First-principles data

substitutional Hf on an Zn site near the amorphous HfO2/amorphous InGaZn4O7 interface, a-InGaZn4O7 side, 1.5 Å from interface 1, site with 4 O nearest neighbors / r²SCAN (remark: one site in one model; shallow levels aren't counted; includes a wider rearrangement of the stack) / lowest-formation-energy charge state across the whole amorphous InGaZn4O7 band gap: 2 e